Calculated properties

PtSSe, 2D sheet, isotropic in-plane strain of +3%
functional: DFT-PBEsol
EA: 4.52 eV

Pd$_{5}$Co$_{2}$Fe in Pm
functional: DFT (r2SCAN)
near-Fermi-level density of states (DOS, window half-width ≈ 0.2 eV): 0.718 states/eV per atom
spin polarization ratio near the Fermi energy: -65.05 %
largest local spin magnetic moment μ$_{spin}$: 3.268 μB

Co2Ni3Si10 in R-3m, -0.8% biaxial strain in the (0001) plane
functional: SevenNet-l3i5 (machine-learned potential)
mean atomic volume: 13.0 Å3/atom

MnBaSb$_{2}$ in I4/mmm, +0.5% uniaxial deformation along [110]
functional: DFT-PBEsol
magnetization M: 0.00 Bohr magnetons per atom

B2 GaNi in Pm$\bar{3}$m, (110) biaxial strain, ε = -3%
functional: DFT (LDA)
computed bandgap energy: 0.00 eV

ordered YSc$_{0.5}$In$_{1.5}$N$_{3}$ in C2, +2.4% uniaxial deformation along [001]
functional: DFT (r2SCAN)
maximum first-shell N–neighbour separation r$_{max}$: 2.514 Å
mean lateral strain ε$_{lat}$: -0.514 %

In$_{2}$Ge$_{2}$O$_{5}$ in P$\bar{3}$m1, lattice parameters set to Sc$_{2}$Ge$_{2}$O$_{5}$ values
functional: rev-vdW-DF2
computed bandgap energy: 0.56 eV

NbTiO4 in P4/mmm, -0.8% uniaxial strain along [001]
functional: DFT-PBEsol
mean atomic volume: 9.6 Å3/atom